{"compound": "FeGaGe", "space_group": "Fddd, no. 70", "system": "substitutional tin impurity at the germanium site, 6.25% Sn doping", "method": "PBEsol", "density of states within about 0.4 eV of the Fermi energy [states/eV per atom]": 0.510, "spin polarisation in the vicinity of the Fermi level [%]": -22.73, "net spin magnetization integrated over the cell [μB]": 16.97, "maximum site-projected spin moment [μB]": 1.228}
{"compound": "BeAg2SiTe2Se2", "space_group": "C2", "method": "HSE06", "formation enthalpy [eV/atom]": -0.4}
{"compound": "silicon disulfide (SiS₂)", "system": "(010)-cut slab, t ≈ 12 Å, outermost S atoms replaced with O", "method": "r2SCAN", "EA [eV]": 3.7}
{"compound": "Sr₄Zn₃Si", "space_group": "Pmm2, no. 25", "system": "neutral hydrogen interstitial, 32-site supercell", "method": "PBEsol", "density of states within about 0.4 eV of the Fermi energy [states/eV per atom]": 0.727}
{"compound": "YScPd₄Sn₂ (112̄0)", "space_group": "R3̄m, no. 166", "system": "6.9 Å thick film", "method": "r²SCAN+SOC", "density of states within about 0.2 eV of the Fermi energy [states/eV per atom]": 0.439}
{"compound": "Mn₃B₄", "space_group": "Immm, no. 71", "method": "HSE06", "remark": "doubtful: it includes the strain energy of another functional's geometry", "formation enthalpy [eV/atom]": -0.1, "expt.": "formation enthalpy = -236.4 kJ/mol, or -0.35 eV/atom (orthorhombic, 298 K)"}
{"compound": "IrPd₃Al₄", "space_group": "R3, no. 146", "system": "substitutional silicon impurity at the aluminum site (next to 6 Al, 2 Ir and 5 Pd), 1 out of 16", "method": "r²SCAN+SOC", "density of states within about 0.4 eV of the Fermi energy [states/eV per atom]": 0.342}
{"compound": "Sc₃Si₂", "space_group": "P4/mbm, no. 127", "system": "substitutional arsenic impurity at the silicon site, 1 out of 12", "method": "HSE06", "substitution energy E_sub [eV]": -1.1}
{"compound": "TeAs2", "space_group": "P-3m1", "system": "neutral As vacancy (site 1 of 3), 63-atom cell, Te-rich", "method": "HSE06+D3(BJ)", "remark": "doubtful: it includes the strain energy of another functional's geometry", "energy of formation [eV]": 1.3}
{"compound": "ScNiCuSn", "space_group": "F4̄3m, no. 216", "method": "LAK", "atomic volume [A^3/atom]": 16}
{"compound": "CsVSSe2", "space_group": "P-1", "method": "r²SCAN+rVV10", "remark": "doubtful: it includes the strain energy of another functional's geometry", "formation enthalpy [eV/atom]": -1.1}
{"compound": "ordered In₀.₂₅Ga₀.₇₅Se₀.₇₅S₀.₂₅", "space_group": "Pm, no. 6", "method": "PET-OMat-S+D3(BJ) (machine-learned potential)", "bulk modulus [GPa]": 31}
{"compound": "Ti₂Ru₃BiSb", "space_group": "Cm, no. 8", "method": "r2SCAN", "atomic volume [A^3/atom]": 17}
{"compound": "ZnV₂O₄", "space_group": "I4₁/amd, no. 141", "method": "PBEsol+DMFT", "remark": "not the ground state", "maximum PM-phase persistent d-shell moment [μB]": 1.913, "largest instantaneous d-shell moment m_inst [μB]": 2.139}
{"compound": "CaMgGa₂Al", "system": "(100)-cut slab, around 11 Å in thickness", "method": "r2SCAN", "density of states within about 0.2 eV of the Fermi energy [states/eV per atom]": 0.356}
{"compound": "Zr₂RuGe₂", "space_group": "P4/mbm, no. 127", "method": "r²SCAN+rVV10+SOC", "density of states within about 0.4 eV of the Fermi energy [states/eV per atom]": 0.390}